Calculated properties

| crystal | symmetry | system | functional | calculated band gap [eV] |
|---|---|---|---|---|
| Ni2Co3Ir(10-10) surface | P-3m1, No. 164 | film thickness 6.6 Å | PBEsol | 0.0 |